Computed values

formula; system; method; remark; result
In-doped Si₃Ge (P-4m2, 1.5×10²¹ cm⁻³, 4.17% of Si sites substituted); ordered alloy, periodic array of neutral dopants, site beside 2 Si and 2 Ge, at the undoped r2SCAN lattice, site symmetry mm2, no spin-orbit coupling; LAK on r²SCAN geometries; "not checked against measurements; another form is close in energy, and other methods may prefer it"; number of free holes per dopant 1
Hf₀.₅Zr₀.₅O₂:(La,Ta) in the polar Pca2₁ phase, on 6.25% and 6.25% of cation sites respectively; cell relaxed to zero stress, single Hf₁₄Zr₁₄La₂Ta₂O₆₄ SQS, all units switched together through Pbcm, oxygen penetrating the cation planes; r²SCAN+rVV10; -; "mean travel of the anions relative to the cations 0.712 Å; effective charge of an anion over its travel -2.03 e"
shorted FeCAP made of (001)-oriented Pca21 Hf₀.₅Zr₀.₅O₂ and Mo(111) electrodes; 8 cation planes thick, ordered alloy, bcc Mo strained to fit the film, abrupt single-domain model, polarization counted from cubic fluorite, at the interface that the polarization points toward; r²SCAN+rVV10; "not checked against measurements; the electrode is strained by up to 6.3%; an electrode reconstructed"; "distance from the film's outermost cations to the electrode's first plane 2.07 Å; buckling of the electrode's first plane 0.17 Å; Bader charge of the nearer half of the electrode -0.65 e/nm²; mean Bader charge of the film's outermost O -1.28 e; greatest height of the film's O beyond its outermost cations 0.70 Å"
otherwise clean 2×1 surface of fully strained Si₀.₂₅Ge₀.₇₅(001) on Si, in-plane strain −3.0%; reaction H* + H* → H2(g) (recombinative desorption) at neighbouring atoms of two dimers in one row (Si-H and Si-H), surface supercell of 2.36 nm²; r²SCAN+rVV10; one random arrangement of the alloy; "H-H distance at the transition state (a bond that the reaction forms) 0.90 Å; Si-H distance at the transition state (a bond that the reaction breaks, shorter of two) 1.91 Å; Si-H distance at the transition state (a bond that the reaction breaks, longer of two) 2.00 Å; lower bound on the transition state's imaginary frequency 295 cm-1"